Computed values

An O atom (bonded to 2 In and 2 Zn; 2.97 Å from the defect) at an O vacancy holding one H (charge +1; as H on metal; the missing O was bonded to 3 In and 1 Zn; nearest metals Zn at 2.0 Å, In at 2.0 Å, In at 2.7 Å, In at 3.1 Å and Ga at 3.3 Å) in a-InGaZnO4 (cooling rate 3 K/ps) was studied in LAK on r2SCAN geometries (remark: such values missed their lab check; a learned potential made the glass; the sign means little, as η is near 1), where its ¹⁷O quadrupole coupling C_Q (eQV_zz/h) equals 2.14 MHz.